Simulation summary

| Formula | Space group | System | Method | Remark | Electron affinity [eV] |
|---|---|---|---|---|---|
| Al2 As1 P1 (100) | Pca21 | film thickness 13.6 Å | r²SCAN | - | 4.1 |
| Cd3 Mg1 S2 Se2 (11-20) | R3m | film thickness 4.2 Å | PBEsol | - | 3.7 |
| Cd5 Se3 Te2 (010) | R3m | film thickness 8.8 Å | SOGGA | - | 4.1 |
| MgHg4SeTe4 | Imm2 | (100) surface, 9.1 Å film | HSE06 | - | 4.0 |
| Al1 Ga2 N2 P1 (100) | Imm2 | film thickness 6.8 Å | r²SCAN | - | 3.5 |
| Li5CuO4 | - | (100) film, about 10 Å thick (on the ordered crystal's own axes), with Na for the outermost Li | r²SCAN | - | 1.1 |
| Li2 Mg1 N2 Zn1 (11-20) | R3m | film thickness 6.9 Å | HSE06 | - | 2.1 |
| Cs1 F4 Sb1 (100) | C2 | film thickness 7.5 Å | r2SCAN+D3(BJ)-ATM | - | 2.2 |
| H2 S2 Se1 Th2 | R-3m | nanosheet, 1L nanosheet | TASK | - | 4.0 |
| Ca1 F6 Ga1 Li1 (11-20) | P312 | film thickness 7.6 Å | sX-LDA | - | 3.1 |
| CdSn2O2Br2 | - | N substituting for O in a sheet, 16.7% N | HSE12s | doubtful | 5.3 |
| Cu2InAlSe4 | I-42m | (100) surface, 14.2 Å film | vdW-DF2 | - | 4.5 |
| Hg2 Te3 Zn1 (11-20) | P3m1 | film thickness 4.5 Å | LDA | - | 3.9 |
| Mg1 O6 Si2 Sn1 (001) | C2/c | film thickness 10.3 Å | rev-vdW-DF2 | - | 3.0 |
| alpha-cristobalite GeO2 | P41212 | (101) surface, 4.1 Å film | HSE06 | - | 4.0 |
| Ca2 Cd1 O3 (10-10) | P-3m1 | film thickness 5.9 Å | LDA | - | 3.2 |